Calculated properties

potassium zinc telluride K<sub>2</sub>ZnTe<sub>2</sub> (space group C2/c), neutral K vacancy, 30 atoms/cell
functional: DFT (r2SCAN)
average outward breathing displacement of the defect's nearest neighbours: -0.001 Å
maximum host-atom displacement: 0.155 Å

hafnium vanadium carbide Hf<sub>4</sub>VC<sub>5</sub> (space group I4/mmm), neutral vanadium vacancy, 50 atoms/cell
functional: DFT (r2SCAN)
average outward breathing displacement of the defect's nearest neighbours: 0.201 Å
maximum host-atom displacement: 0.277 Å

magnesium cadmium mercury telluride MgCd<sub>3</sub>Hg<sub>3</sub>Te<sub>7</sub> (space group Cm), neutral Te vacancy (site 5 of 7), 42 atoms/cell
functional: DFT-PBEsol
average outward breathing displacement of the defect's nearest neighbours: -0.272 Å
maximum host-atom displacement: 1.429 Å

Ba<sub>4</sub>GeP (space group P4/mmm), neutral Ba vacancy, 24 atoms/cell
functional: DFT (r2SCAN)
average outward breathing displacement of the defect's nearest neighbours: -0.151 Å
maximum host-atom displacement: 0.404 Å

palladium zirconium molybdenum selenide PdZrMoSe<sub>6</sub> (space group Cm), neutral Se vacancy (site 1 of 6), 27 atoms/cell
functional: r2SCAN+rVV10
average outward breathing displacement of the defect's nearest neighbours: 0.109 Å
maximum host-atom displacement: 0.284 Å

Fe5GaP (space group P4/mmm), neutral Ga-on-P antisite, 28-atom cell
functional: DFT-PBEsol
average outward breathing displacement of the defect's nearest neighbours: 0.087 Å
maximum host-atom displacement: 0.087 Å

Zr2TiNbN4 (space group P4mm), neutral Ti vacancy, 32-atom cell
functional: DFT (r2SCAN)
average outward breathing displacement of the defect's nearest neighbours: 0.078 Å
maximum host-atom displacement: 0.139 Å

Cd8S5Te3 (space group Cm), neutral Te vacancy (site 3 of 3), 32-atom cell
functional: hybrid DFT (HSE06)
average outward breathing displacement of the defect's nearest neighbours: -0.314 Å
maximum host-atom displacement: 0.740 Å

Zr-Mn-Ga compound ZrMnGa<sub>5</sub> (space group P4/mmm), neutral Mn vacancy, 28 atoms/cell
functional: DFT (r2SCAN)
average outward breathing displacement of the defect's nearest neighbours: -0.133 Å
maximum host-atom displacement: 0.138 Å

zirconium tantalum carbide ZrTa<sub>3</sub>C<sub>4</sub> (space group Pmmm), neutral Ta vacancy (site 2 of 2), 32 atoms/cell
functional: DFT (r2SCAN)
average outward breathing displacement of the defect's nearest neighbours: 0.051 Å
maximum host-atom displacement: 0.057 Å

Sc4IrAl3 (space group Pmmm), neutral Ir-on-Sc antisite (next to 4 Al, 4 Ir and 6 Sc), 32-atom cell
functional: DFT (r2SCAN)
average outward breathing displacement of the defect's nearest neighbours: -0.059 Å
maximum host-atom displacement: 0.201 Å

RhZnSb (space group F-43m), neutral Sb vacancy, 24-atom cell
functional: DFT (r2SCAN)
average outward breathing displacement of the defect's nearest neighbours: 0.041 Å
maximum host-atom displacement: 0.089 Å